When Li2TlGaTe4 [I-4] (-1% uniaxial strain along [001]) is calculated with DFT (r2SCAN), the wavenumber of the lowest-lying optical phonon at the Brillouin zone centre (negative if imaginary) is 41.06 cm⁻¹, the average electronic part of the relative permittivity is 7.696 and the mean long-wavelength refractive index is 2.774. When Y$_4$S$_3$O$_4$ [Amm2, #38] is calculated with r2SCAN+D3(BJ), the wavenumber of the lowest-lying optical phonon at the Brillouin zone centre (negative if imaginary) is 93.34 cm⁻¹, the average electronic part of the relative permittivity is 5.539 and the mean long-wavelength refractive index is 2.353. We ran SevenNet-l3i5 (machine-learned potential) on MnCo$_2$Pb$_3$ [Cmmm, #65] and found that its wavenumber of the lowest-lying optical phonon at the Brillouin zone centre (negative if imaginary) is 31.38 cm⁻¹. We ran DFT (PBEsol) on Ra$_2$AsI [R$\bar{3}$m, #166] and found that its wavenumber of the lowest-lying optical phonon at the Brillouin zone centre (negative if imaginary) is 50.17 cm⁻¹.